Computed values

At the RPBE//rev-vdW-DF2 level, the reaction SiH4* → SiH3* + H* on Rh(111) precovered with 2.5 Me-amd per nm² (1.57 nm² cell, Me-amd: N,N'-dimethylacetamidinate) (remark: the path may rise further; only an estimate, as no saddle converged) shows an ETS relative to the gas-phase reactant of 0.62 eV. At the rev-vdW-DF2 level, the breakup of surface-bound Mo(C6H6)2 into adsorbed Mo(C6H6) and C6H6 fragments on the (110) face of molybdenum already carrying 9.1 NH per square nanometer (surface cell area 1.75 nm²) (remark: this method missed its lab check on clean surfaces' barriers; the layer has a lower arrangement that the search missed; the barrier may be too high, as the path starts above the reactants' lowest state; the saddle has no imaginary mode on a rigid slab; any barrier to entering the layer is left out; DFT didn't follow the whole path) shows an ETS relative to the gas-phase reactant of -0.15 eV.